At the LDA level, ordered In0.5Ga0.5S0.75Se0.25 (space group #156) (at p = 3 GPa) shows a theoretical minimum direct band gap of 0.911 eV.
According to TASK, Cd5S3Se3Zn (space group #146) has a theoretical minimum direct band gap of 2.207 eV.